Simulation summary

According to r2SCAN+SOC, a neutral N interstitial in Pd4GaAl3 (R3) (32-atom cell) has a density of states within about 0.4 eV of the Fermi energy of 0.223 states/eV per atom.

At the r2SCAN+rVV10 level, MnNi3 (P63/mmc) shows a density of states within about 0.4 eV of the Fermi energy of 0.680 states/eV per atom, an electron spin polarization in an energy window around E_F of -44.99 % and a max. atomic spin moment m_s of 3.639 μB. Experimentally, MnNi3 (Pm-3m) has an ordered moment of 3.18 μB (for Mn, ordered alloy, average Mn moment).

At the DFT-PBEsol level, Ga at the Sn position (site 1 of 3) in AuSn4Sb3 (Pmn21) (1 in 16) shows a density of states within about 0.4 eV of the Fermi energy of 0.241 states/eV per atom.

At the MS1 level, Ti6ZnGa (P4/mmm) shows a density of states within about 0.4 eV of the Fermi energy of 1.069 states/eV per atom.

According to DFT-HSE06, a neutral Au vacancy (14-fold site) in Ca4Au3Sb (I4/mmm) (32-atom cell) (remark: doubtful) has a density of states within about 0.4 eV of the Fermi energy of 0.408 states/eV per atom.

At the DFT-r2SCAN level, As at the Sb position in Ba2SbTe5 (I4mm) (1 in 4) shows a density of states within about 0.4 eV of the Fermi energy of 0.242 states/eV per atom.

At the DFT-PBEsol level, neutral Ir on the Ge site (5-fold site) in Ir5Ge7 (I4mm) (36-atom cell) shows a density of states within about 0.4 eV of the Fermi energy of 0.454 states/eV per atom.

According to DFT (LDA), Mg4IrPtSn2 (P-6m2) has a density of states within about 0.4 eV of the Fermi energy of 0.219 states/eV per atom.